First-principles data

AlMg2AgS4 [I-42m]
functional: strained cells' levels (r2SCAN, without spin-orbit coupling)
deformation potential Ξ of the conduction band: 3.9 eV

RuCaGe [P4/nmm]
functional: anisotropic Eliashberg theory in r2SCAN
Tc (anisotropic Eliashberg, r2SCAN, any SOC correction included): 0.0 K

BiTiO4 [P-1]
functional: Boltzmann equation in r2SCAN
off-diagonal fraction κOD/κL at 300 K (BTE, r2SCAN): 19.37 %
highest-to-lowest directional ratio of lattice thermal conductivity κl at 300 K obtained by solving the BTE with r2SCAN force constants: 1.24
smallest principal value of the lattice thermal conductivity tensor at 300 K calculated with the r²SCAN functional: 2.66 W m⁻¹ K⁻¹
mean relative phonon linewidth at 300 K (BTE, r2SCAN): 2.82 %
Tr(κL)/3 at 300 K from DFT (r2SCAN) and the Boltzmann transport equation: 2.97 W m⁻¹ K⁻¹

rhombohedral AlLaO3 [R-3c]
functional: HSE
κph at 300 K along the most thermally conductive direction, from the BTE at the HSE06 level: 10.38 W m⁻¹ K⁻¹

La2HfO5 [Pnma]
functional: r²SCAN
r2SCAN-BTE phonon thermal conductivity at 300 K, maximised over all directions: 8.69 W m⁻¹ K⁻¹

Y2BaO4 [Pnma]
functional: r²SCAN
E_f: -3.59 eV atom⁻¹

ThCr2Si2-type KNi2Se2 [I4/mmm], double counting: fixed, kelvin: 600
functional: r2SCAN+DMFT at 600 K with a fixed double counting
relative DMFT spectral weight of the magnetic ions at the poorer gap edge (taken as 0 for no gap or a gap set by a wide band): 0.00 %

Ti3GaN2 [P63/mmc]
functional: r²SCAN
lowest principal value of ρe-ph at 300 K from r2SCAN with any correction for spin-orbit interaction: 74.21 micro-ohm cm

TiScO3 [R-3]
functional: the spin-polarised Bethe-Salpeter equation (on G0W0's levels from HSE06)
lowest ligand-field (d→d) transition energy in the Bethe-Salpeter approach: 0.34 eV

Nb3KO8 [Cmcm]
functional: a fit to the RPA's screening (on r2SCAN's bands)
inverse screening length μ: 1.32 Å⁻¹

Zn2CdMgSe4 [I-42m]
functional: r²SCAN
κ_lat along the a axis at 300 K from the phonon Boltzmann equation in r2SCAN: 7.63 W m⁻¹ K⁻¹
b-axis lattice thermal conductivity at 300 K from the Boltzmann transport equation with r2SCAN: 7.63 W m⁻¹ K⁻¹
phonon thermal conductivity along the c axis at 300 K from r2SCAN Boltzmann transport calculations: 7.00 W m⁻¹ K⁻¹
cutoff MFP giving half of the total lattice thermal conductivity at 300 K by the BTE with the r2SCAN meta-GGA: 112.7 nm
κL (avg., isotopically pure, 300 K, r2SCAN-BTE): 7.67 W m⁻¹ K⁻¹
fractional four-phonon contribution to the inverse lifetime of heat-carrying phonons at 300 K from Boltzmann transport theory at the r2SCAN level: 15.8 %

Bi10Se3 [R-3m], (0001)-oriented surface
functional: r2SCAN+D4
work function φ: 4.10 eV

pyrite-type SnO2 [Pa-3]
functional: G0W0 with the Wannier-Mott model (from r2SCAN)
remark: with the binding by the Wannier-Mott model
lowest direct excitonic transition energy from G₀W₀ and the Bethe–Salpeter equation: 2.92 eV

Tl2Te3O7 [P-1]
functional: r2SCAN with the gap of HSE06, with independent particles
k_film(532 nm): 0.00
532 nm refractive index (RI) of the film: 2.28

Zn2Si2SbAs3 [C2], (001)-oriented surface
functional: r²SCAN
ionisation energy: 4.83 eV

Ti4C3S [P63/mmc]
functional: r2SCAN+rVV10
shear modulus G: 170 GPa
modulus of elasticity: 406 GPa

Hf3NaN4 [Pm-3m]
functional: r²SCAN
E_f: -1.60 eV atom⁻¹

Cu4Ti2Sc [I4/mmm]
functional: r²SCAN
net magnetic moment μ: 0.00 μB per atom

spinel Sc2ZnO4
functional: r²SCAN
electronic part of the relative permittivity (εel): 4.15
wavenumber of the lowest optical phonon at the Γ point: 117 1/cm
highest Γ-point phonon frequency including LO–TO splitting: 674 1/cm
average frequency ω_avg of the polar lattice vibrations: 303 1/cm
lowest principal static relative permittivity: 15.5

CrCd3O6 [P-1]
functional: HSE06, with r2SCAN's spin-orbit correction
calculated photodiode band gap: 2.83 eV

Zr2Y2N3 [R-3m]
functional: r²SCAN
net magnetic moment μ: 0.00 μB per atom

Sc6GeSe5 [C2/m], (10-1) surface
functional: GGA-PBEsol
surface energy per unit area: 0.61 J/m²

BaSe2S [P-421m]
functional: strained cells' stresses (r2SCAN+rVV10)
longitudinal modulus used as AMSET input: 66 GPa

InZnPSe [R3m]
functional: r2SCAN+rVV10
V/N: 24.1 Å³ per atom

AcTaO4 [Cmc21]
functional: the Bethe-Salpeter equation for an X-ray absorption spectrum (on r2SCAN's bands)
remark: at one of O's 4 sites
BSE absorption cross-section at the first O K-edge peak: 2.24 Mb

AlInLi2Se4 [I-4]
functional: AMSET without the carriers' screening of phonons (r2SCAN's bands fitted to HSE06's, with spin-orbit coupling)
AMSET electron drift mobility at T = 600 K: 38 cm2/V·s
(S²σ)_max (n-type, T = 600 K, AMSET): 2.8 μW/(cm K²)
thermoelectric power from AMSET for 10¹⁹ electrons/cm³ at 600 K: -228 μV K⁻¹
ZT at optimal n-type doping (T = 600 K, assumed κL): 0.15
AMSET electron mobility along the second-best axis at 600 K: 40 cm2/V·s
electron POP scattering rate at 600 K (undoped crystal): 135.0 per ps

petedunnite (ZnCaSi2O6) [C2/c]
functional: r²SCAN
r2SCAN-BTE phonon thermal conductivity at 300 K, maximised over all directions: 7.77 W m⁻¹ K⁻¹

BiPm6O12 [R-3]
functional: r²SCAN
E_f: -3.12 eV atom⁻¹

TaIBr4 [P-1]
functional: HSEsol
E_f: -0.93 eV atom⁻¹

wurtzite CdS
functional: r²SCAN
κ_lat along the a axis at 300 K from the phonon Boltzmann equation in r2SCAN: 12.73 W m⁻¹ K⁻¹
b-axis lattice thermal conductivity at 300 K from the Boltzmann transport equation with r2SCAN: 12.73 W m⁻¹ K⁻¹
phonon thermal conductivity along the c axis at 300 K from r2SCAN Boltzmann transport calculations: 14.08 W m⁻¹ K⁻¹
cutoff MFP giving half of the total lattice thermal conductivity at 300 K by the BTE with the r2SCAN meta-GGA: 129.5 nm
κL (avg., isotopically pure, 300 K, r2SCAN-BTE): 13.75 W m⁻¹ K⁻¹
4ph share of heat-carrying phonon scattering at T = 300 K in r2SCAN: 34.3 %
expt.: thermal conductivity = 14 W/(m K) (greenockite, in the basal plane), thermal conductivity = 20 W/(m K) (along c, 300 K)

Cu2HgSiS4 [Pmn21]
functional: HSE
calculated lowest direct bandgap: 1.64 eV

Al2BiAs [I-42d]
functional: r2SCAN+rVV10
D_calc: 5.23 g/cm^3
decomposition energy ΔEd (compound minus competing phases): 44 meV/atom
cohesive energy per atom: 3.53 eV atom⁻¹